the carbon interstitial (C_i) in the vicinity of the SiO$_{2}$–4H-SiC(11$\bar{2}$0) interface (4.7 Å into the amorphous SiO2 from interface 1, bonded to 2 O + 1 Si at charge +2, bonded to 1 O + 2 Si at charge -2) was studied in HSE06 hybrid DFT (remark: one site in one model; one charge is only metastable; not converged with the cell's size; this method missed its lab check), where its (-1/-2) charge transition level above the VBM of 4H-SiC equals 3.59 eV, its thermodynamic charge-transition level ε(-1/-2) below the conduction-band minimum of 4H-SiC equals -0.45 eV, its ε(-1/-2) − E$_{VBM}$, a-SiO$_{2}$ equals 5.89 eV and its (-1/-2) charge transition level below the CBM of amorphous SiO$_{2}$ equals 1.58 eV.